formula	space group	case	functional	remark	result
Co$_{3}$Ge$_{2}$	P$\bar{6}$m2	-	SevenNet-l3i5 (machine-learned potential)	-	volume 13.0 Å^3/atom
half-Heusler TiPtGe	F$\bar{4}$3m	neutral Ge-on-Pt antisite defect (Ge$_{\mathrm{Pt}}$), 24-atom supercell, referenced to the pure elements	LAK	doubtful: it includes the strain energy of another functional's geometry	defect formation enthalpy ΔH$_{f}$ 5.37 eV
WMoN$_{2}$	Pmm2	neutral vacancy on the N sublattice (V$_{\mathrm{N}}$) (next to 2 Mo and 4 W), 32-atom supercell	PBEsol	-	average outward movement of the atoms coordinating the defect site -0.023 Å; maximum host-atom displacement 0.035 Å
Na$_{2}$TaNbO$_{6}$	P4/m	-	PBE	doubtful: it includes the strain energy of another functional's geometry	ΔH$_{f}$ -2.56 eV atom⁻¹
CdZn$_{2}$Te$_{2}$Se	P3m1	-	HSE06@PBE	-	calculated band-gap energy 0.82 eV
K$_{2}$Bi$_{3}$Pb	R$\bar{3}$m	-	vdW-DF-cx	doubtful: the cell and its end members may not have kept one structure	ΔE$_{mix}$ vs. Fd$\bar{3}$m KBi$_{2}$ and Fd$\bar{3}$m KPb$_{2}$ -3.558 meV per atom
Ti8C3N	C222	-	MACE-MPA-0 (machine-learned potential)	-	ΔH$_{f}$ -0.82 eV atom⁻¹
CoAlO3	R-3	(0001) surface, 8.6 Å film	PBEsol	-	average nearest-neighbour interatomic distance 1.825 Å; extent of the slab's atomic coordinates along the surface normal 6.517 Å; minimum atomic pair distance r$_{min}$ 1.772 Å
Al$_{2}$GaNP$_{2}$(11$\bar{2}$0) surface	P3m1	5.5 Å thick film	HSE03	-	E$_{vac}$ − E$_{CBM}$ 4.53 eV
B11 ZrAg(001) surface	-	19.6 Å thick film	r2SCAN	-	average nearest-neighbour interatomic distance 2.897 Å; extent of the slab's atomic coordinates along the surface normal 17.72 Å; minimum atomic pair distance r$_{min}$ 2.869 Å
TaSTe	R3m	free-standing 2D crystal, thickness of 2 layers	LDA	-	average DOS within approximately ±0.2 eV of the Fermi level 0.955 states/eV per atom
MgSnN$_{2}$(11$\bar{2}$0) surface	P3m1	5.2 Å thick film	HSE03	-	IP 5.66 eV
L12 Pd3Pt	Pm-3m	neutral Pt-on-Pd antisite, 32-atom cell	PBEsol	-	average outward movement of the atoms coordinating the defect site 0.001 Å; maximum host-atom displacement 0.006 Å
InSbTe$_{3}$	-	free-standing 2D crystal	PBE	-	cell parameter a 4.337 Å; lattice parameter b 7.330 Å; average nearest-neighbour interatomic distance 2.974 Å; distance between the outermost atomic planes 7.291 Å; mean bond length at the Te site for 3-fold coordination 3.018 Å
AlGaCl$_{6}$	-	substitutional Hg impurity at the Ga site (Hg$_{\mathrm{Ga}}$) in a sheet, substituted fraction x = 1/4	SevenNet-l3i5 (machine-learned potential)	-	substitution energy 2.43 eV
CaBAs	C2/m	-	r2SCAN	-	average DOS within approximately ±0.2 eV of the Fermi level 0.706 states/eV per atom